When LaZnSn (P6$_{3}$/mmc, hexagonal) is calculated with DFT-r2SCAN, the electron occupation of the 5s subshell per tin atom is 1.4, the E$_{F}$-referenced center of mass of the occupied Sn 5s partial DOS is -7.70 eV, the electron occupation of the 5p subshell per tin atom is 3.4 and the E$_{F}$-referenced center of mass of the occupied Sn 5p partial DOS is -2.24 eV.